Simulation summary

optB86b-vdW predicts that InSeI (indium selenoiodide) [P3m1, no. 156] has a density of 5.13 g/cm³ and an energy above competing phases of 28 meV/atom. Experiment gives InSeI (tetragonal, I41/a) a density of 4.69 g/cm³ (experimental density, not X-ray).

r2SCAN+rVV10 gives Pa2GaSb3 [P-4m2, no. 115] a density of 9.64 g/cm³, an energy above competing phases of 7 meV/atom, a cohesive energy of 4.77 eV/atom and a states at Fermi level of 0.53 per eV per atom.

r2SCAN gives NiZn [Cmmm, no. 65] a density of 8.88 g/cm³, a cohesive energy of 3.28 eV/atom and a states at Fermi level of 0.451 per eV per atom.

r2SCAN+rVV10 gives Ti5AlC3H [P3m1, no. 156] a density of 4.33 g/cm³, an energy above competing phases of 21 meV/atom, a cohesive energy of 6.24 eV/atom and a states at Fermi level of 0.47 per eV per atom.

r2SCAN gives LaTiO3F [Pnma, no. 62] a density of 5.24 g/cm³, an energy above competing phases of -11 meV/atom and a cohesive energy of 6.80 eV/atom.

r2SCAN+rVV10 gives RbPd2Bi2 [I4/mmm] a density of 8.63 g/cm³, a cohesive energy of 3.29 eV/atom and a states at Fermi level of 0.517 per eV per atom.

r2SCAN+rVV10 gives Ba3NbSb3O [Pnma, no. 62] a density of 5.09 g/cm³, an energy above competing phases of 54 meV/atom and a cohesive energy of 4.56 eV/atom.

r2SCAN+rVV10 gives NaBeAs2 [P4/nmm, no. 129] a density of 4.01 g/cm³, an energy above competing phases of 90 meV/atom, a cohesive energy of 3.11 eV/atom and a states at Fermi level of 0.21 per eV per atom.

r2SCAN gives ThBeSn [P6_3/mmc, no. 194] a density of 8.82 g/cm³, an energy above competing phases of -4 meV/atom, a cohesive energy of 4.81 eV/atom and a states at Fermi level of 0.19 per eV per atom.

r2SCAN+rVV10 predicts that Cs2P3 [Fmmm] has a density of 3.40 g/cm³, an energy above competing phases of -59 meV/atom and a cohesive energy of 3.06 eV/atom.

PBEsol gives VPtAl [F-43m] a density of 9.15 g/cm³ and a states at Fermi level of 0.03 per eV per atom.

r2SCAN predicts that Li3PO2S2 [P2_1/c, no. 14] has a density of 2.20 g/cm³, an energy above competing phases of 17 meV/atom and a cohesive energy of 4.28 eV/atom.